First-principles data

near-interfacial V_O defect with one N atom added, a-SiO2 on a-InGaZnO4, 0.3 Å into the amorphous SiO2 from interface 1
functional: HSE06 hybrid DFT
remark: one site in one model; this method missed its lab check
one third of the trace of the 14N hyperfine tensor A, atom with the most spin, charge state 0: 30.3 MHz

N_O + H near the a-Al2O3/bixbyite-In2O3(001) interface, 7.2 Å into the bixbyite In2O3 from interface 1
functional: HSE06 hybrid DFT
remark: one site in one model; the passivant doesn't stay bonded at the defect; this method missed its lab check
one third of the trace of the 14N hyperfine tensor A, atom with the most spin, charge state +1: 26.5 MHz